* IrBiYO6 (P-31c): r2SCAN principal component of the electric field gradient at the bismuth site -4.26 ×10²¹ V/m², Bi quadrupolar coupling constant C_Q (absolute value) 43.5 MHz, highest nuclear quadrupole resonance frequency of bismuth 7.24 MHz
* Ga4PtIr3La2 (P-4m2): r2SCAN principal component of the electric field gradient at the platinum site 19.2 ×10²¹ V/m², quadrupole asymmetry parameter for platinum 0.00
* CuIrSrGe2 (I-4m2): r2SCAN principal component of the electric field gradient at the iridium site -11.9 ×10²¹ V/m², quadrupole asymmetry parameter for iridium 0.00
* IrCo5La12 (C2/m): r²SCAN+rVV10 principal component of the electric field gradient at the iridium site -3.56 ×10²¹ V/m², quadrupole asymmetry parameter for iridium 0.05, Ir quadrupolar coupling constant C_Q (absolute value) 70.2 MHz, highest nuclear quadrupole resonance frequency of iridium 35.1 MHz